DFT results

compound, method, remark, "adatom adsorption energy E_ads (gas-phase atom as zero, negative if bound) [eV]"
a single Co adatom on one layer of pseudomorphic Co on Cu(111), PBEsol, the same calculation in r2SCAN+rVV10 missed its lab check on metal adatoms; the added element's arrangement is assumed, -5.055
lone copper atom on ruthenium (0001) carrying 25% of a monolayer of carbon, r²SCAN+rVV10, this method missed its lab check on metal adatoms; the added element's arrangement is assumed, -3.546